Simulation summary

Task: estimate the DFT (r2SCAN) result for monoclinic BiTaLu2O8 (space group No. 5).
Answer: average nearest-neighbor distance at the 6-coordinate Ta site 2.084 angstrom